Computed values

Compound, Symmetry, Case, Method, Remark, Result
MnAg3Pt5, "Imm2, orthorhombic", -, PET-OMat-S (machine-learned potential), -, compression modulus 154 GPa
Ti4SnBiN2, "P-6m2, hexagonal", -, DFT-PBEsol, without LO-TO splitting, maximum zone-center phonon frequency (no LO-TO splitting) 586 cm^-1
Ga3Al2N2P3, "I-4m2, tetragonal", "(100)-oriented surface, t_film = 7.2 Å", HSE12s, doubtful: it includes the strain energy of another functional's geometry, surface energy σ 0.83 J/m2
Rh2CoSe6, -, "(100) slab, ≈9-Å-thick layer, indices in the ordered crystal's lattice basis", DFT-r2SCAN, "doubtful: the average over energy may be far from the value at the Fermi level itself, and can even change the other way", density of states within about 0.2 eV of the Fermi energy 0.618 states/eV per atom
Y2PbTe4, "C2/m, monoclinic", -, DFT-r2SCAN, -, average electron effective mass 0.29 m₀
Ta3In, "Pm-3n, cubic", "neutral In antisite on the Ta site, 32-atom supercell, Ta-rich conditions", DFT-PBEsol, -, defect formation energy -0.36 eV
Sn3CuO4, "Amm2, orthorhombic", "nanosheet, 2-layer-thick film", r²SCAN+rVV10, -, energy of cleavage 0.42 J/m2
Pb3Sn2S2Te3, "Cm, monoclinic", "(010)-oriented surface, t_film = 8.7 Å", DFT-r2SCAN, -, CBM depth below vacuum 3.65 eV
Ir3Sn4, "R-3m, rhombohedral", -, PET-OMAD-S (machine-learned potential), -, softest optical mode frequency at q = 0 (negative if unstable) 74.00 cm^-1
MgMnCu2S4, I-42m, -, PBEsol+DMFT, -, computed bandgap energy 0.00 eV
Pt4Cu3Al, "C2/m, monoclinic", "Au atom occupying a Pt lattice site, substituted fraction x = 1/16", DFT-PBEsol, -, density of states within about 0.4 eV of the Fermi energy 0.419 states/eV per atom
Au2SnBi, "Pmmn, orthorhombic", -, HISS+SOC, -, density of states within about 0.2 eV of the Fermi energy 0.344 states/eV per atom
Zn3Ga2Si3N8, "Cmm2, orthorhombic", "neutral vacancy on the N sublattice (next to 1 Ga and 3 Si), vs. pure elements, 32 atoms/cell", DFT-PBEsol, -, defect formation energy 4.98 eV
Ta2Mo9, "P-1, triclinic", -, DFT-HSE06, -, density of states within about 0.4 eV of the Fermi energy 0.387 states/eV per atom
wurtzite LiBr, P63mc, "(10-10) surface, 7.2 Å film", DFT-PBEsol, -, valence band maximum below the vacuum level 7.16 eV
HfZrNi2Ge4, "P4mm, tetragonal", -, DFT (LDA), -, density of states within about 0.4 eV of the Fermi energy 0.628 states/eV per atom
ScHfIr2, "I4/mmm, tetragonal", -, r²SCAN+D3(BJ), -, computed bandgap energy 0.00 eV
W3VS5Se3, "P3m1, trigonal", -, r²SCAN+D3(BJ), -, density of states within about 0.4 eV of the Fermi energy 0.110 states/eV per atom; spin polarisation near the Fermi level -38.92 %; maximum site-projected spin moment 0.963 Bohr magnetons
HfNbAu, "P4/nmm, tetragonal", "(100)-oriented surface, t_film = 8.5 Å", DFT-r2SCAN, -, average nearest-neighbour interatomic distance 2.763 Å; separation of the film's two opposite outermost atomic planes 6.913 Å; smallest interatomic separation 2.690 Å
ScPdIn5, P4/mmm, "Zr substituting for Sc, 1 in 4", DFT-HSE06, -, substitutional energy 0.48 eV
RbTiSe2, "C2/c, monoclinic", -, r²SCAN+rVV10, doubtful: it includes the strain energy of another functional's geometry, formation energy from the elements -1.42 eV per atom
Sc3Ru2Al, P4/mmm, "(110) surface, 9.1 Å film", optB88-vdW, doubtful, density of states within about 0.2 eV of the Fermi energy 0.762 states/eV per atom
Ag3In4Sn, "P3m1, trigonal", "Pb atom occupying an In lattice site (next to 3 Ag and 9 In), substituted fraction x = 1/16", DFT-r2SCAN, "doubtful: the cells may differ in a second way, such as a distortion that only some of them made, so their differences needn't come from the stated change", substitutional energy 0.23 eV
chalcopyrite silver indium sulfide, "I-42d, tetragonal", "Pb atom occupying an In lattice site, substituted fraction x = 1/8", DFT-r2SCAN, -, substitutional energy 1.59 eV